Calculated properties

According to vdW-DF2, HCHO on an otherwise clean Co(0001) surface (undissociated, 1.19 molecules/nm²) has a shortest C-Co bond length between adsorbate and surface of 2.03 angstrom. According to rev-vdW-DF2, CH₃NC(CH₃)NCH₂ on Al/Co-terminated CoAl(110) has a minimum adsorbate–surface C–Co distance of 2.01 angstrom, a minimum adsorbate–surface N–Al distance of 1.94 angstrom, a minimum adsorbate–surface N–Co distance of 2.00 angstrom, a longest C-N bond length in the adsorbate of 1.48 angstrom and a d(C–C) in the adsorbate of 1.51 angstrom.